DFT results

[r2SCAN+rVV10] bare Si(001)-2×1, band of the bend of SiH bonded to two Cl and Ge (the lower in wavenumber of 2 such; one mode per cell) at the reacting site after the step SiH2Cl2(g) → SiHCl2* + H* (at the two atoms of one dimer (bare Si and bare Ge)), lateral cell size 2.4 nm² (remark: not checked against measurements; the product may have lower forms): infrared intensity (per cell, field normal to the surface) = 81 km/mol